DFT results

According to GGA-PBEsol, the Ru cluster of 5 atoms on β-Si₃N₄(101̄0) carrying 4.5 NH₂/nm² and 4.5 NH/nm² (most stable configuration found, no reaction with the surface) (remark: the same calculation in r2SCAN+rVV10 missed its lab check; may include a change of the surface itself; an atom lies within the surface; rests on an intact structure that is metastable against reacting with the surface) has an island binding energy per atom with respect to well-separated adatoms (> 0 if bound) of 1.97 eV, a binding energy of one atom to the rest of the adsorbed cluster, relative to an isolated adatom (positive if bound) of 3.13 eV, an excess energy per atom relative to the bulk metal of 2.94 eV, an average binding energy per atom of the supported cluster, free-atom reference (positive = bound) of 4.83 eV and a ΔE of fission into supported clusters of size 3 and 2 of 5.75 eV.
According to RPBE, an indium-for-silicon substitution in B20 cobalt monosilicide [P2₁3] (remark: not checked against measurements) has a lowest principal elastic dipole moment (positive sign: defect expands the lattice) of 12.3 eV, a P2, elastic dipole tensor eigenvalue with P1 ≤ P2 ≤ P3 (positive for expansion) of 12.3 eV and a largest principal value of the elastic dipole tensor (positive for lattice expansion) of 18.0 eV.
At the r²SCAN-D4//ωB97X-D3(BJ) level, the gas-phase dissociative ionization e⁻ + Zr(NMe2)(OH)2 → Zr(NMe2)(OH)⁺ + OH + 2 e⁻ (remark: not checked against measurements) shows a thermochemical reaction threshold ΔE(0 K) of 11.21 eV.
According to PBEsol on HSE06 geometries, a vacancy of O next to a vacancy of O in alpha-quartz SiO2 [P3221] (charge -1, spin 1/2, about C2 symmetry) has a net unpaired spin on all oxygen atoms combined of 0.27 electrons and a net unpaired spin on all silicon atoms combined of 0.73 electrons.
According to harmonic transition-state theory on optB88-vdW//rev-vdW-DF2, the dissociation of adsorbed AlFI₂ into adsorbed AlI₂ and F on the Al/Co-terminated CoAl(110) surface (remark: the same calculation in rev-vdW-DF2 missed its lab check on barriers; the barrier may be too low, as DFT didn't follow the whole path) has a reactive sticking coefficient at 300 °C (log10) of 0.0.
According to harmonic transition-state theory on optB88-vdW//rev-vdW-DF2, splitting of chemisorbed MoO₂I₂ into adsorbed MoO₂I and an iodine adatom on Si-terminated MoSi₂(112) with the tetragonal structure (remark: the same calculation in rev-vdW-DF2 missed its lab check on barriers; the barrier may be too low, as DFT didn't follow the whole path) has a reactive sticking coefficient at 300 °C (log10) of 0.0.
At the G0W0 from r²SCAN + r²SCAN relaxation energies level, an antimony-for-aluminum substitution in YAG (yttrium aluminium garnet) (at the 16a Wyckoff position with 6 O nearest neighbours, average distance 1.92 Å) (remark: the host's gap may be too narrow; not converged with the cell's size; not checked against measurements) shows a (0/2+) charge transition level above the VBM of 4.69 eV.
According to r²SCAN+rVV10, wurtzite GaN alloyed with In at 8.33% of the cation sites ((0001) film, 0% biaxial strain, one Ga₄₄In₄N₄₈ SQS) (remark: this method missed its lab check) has an in-plane optical dielectric constant (perpendicular to c) of 5.55 and an out-of-plane optical dielectric constant (parallel to c) of 5.72.
According to r²SCAN + transition-state theory with r²SCAN vibrations, dinickel silicide [Pnma] (0.2 at% Ni above stoichiometry) (remark: this method missed its lab check on diffusion in compounds; a lower path may exist) has an activation energy for net-transport (non-tracer) diffusion of whole formula units along the a axis at 300 °C of 2.57 eV, a log10 of the mass-transport (not tracer) diffusion coefficient of whole formula units in cm²/s at 100 °C along the a axis of -36.6, a log10 of the mass-transport (not tracer) diffusion coefficient of whole formula units in cm²/s at 300 °C along the a axis of -24.5, a log10 of the mass-transport (not tracer) diffusion coefficient of whole formula units in cm²/s at 400 °C along the a axis of -21.1, a pre-exponential factor of the net-transport (non-tracer) diffusion coefficient of whole formula units along the a axis of 0.01 cm²/s and an activation volume ΔV* of the net-transport diffusion coefficient of complete formula units along a (not a tracer coefficient) of 1.13 atomic volumes.
At the r²SCAN + T-matrix and Boltzmann transport level, a hafnium-for-gallium substitution in beta-gallia (octahedral Ga site, +1 charge state, free-carrier scattering neglected, defect concentration 1×10²⁰ cm⁻³) (remark: this method missed its lab check on dopants that give free carriers) shows a mean rate of pure mass-difference scattering of phonons by defects at 1.5 THz of 1.5 ns⁻¹, a mean rate of pure mass-difference scattering of phonons by defects at 2 THz of 8.4 ns⁻¹, a mean rate of pure mass-difference scattering of phonons by defects at 3 THz of 77 ns⁻¹, a mean rate of pure mass-difference scattering of phonons by defects at 4 THz of 53 ns⁻¹ and a mean rate of pure mass-difference scattering of phonons by defects at 6 THz of 26 ns⁻¹.
According to r²SCAN molecular dynamics, the recoil ejection of SiH from the surface of H-passivated Si(111) (one H per top-layer Si) (kick 25° from the outward normal at a random open azimuth to the group SiH as a whole, which has 3 Si-Si bonds to the surface and whose Si lies 1.50 Å below the highest atom, 1.15 nm² cell at 0 K, one trajectory after a recoil of 10.03 eV) has a largest slab-atom displacement at the moment the ejected SiH comes clear of 0.31 Å.
According to RPBE on rescaled r²SCAN geometries, an unsupported (0001) film with a thickness of 0.21 nm, made of vanadium disilicide [P6₂22] (1 ML, T = 300 K, I ∥ [101̄0]) (remark: not checked against measurements) has a ballistic electrical conductance per unit transverse length of 3.39 G₀/nm, a ballistic conductance normalised to cross-sectional area of 1.23 ×10¹⁵ S/m², a ballistic conductance per unit area relative to bulk of 3.01, a conductivity normalised by its bulk value at the same constant τ of 9.75 and a relative contribution of the majority spin channel to the total ballistic conductance of 44 %.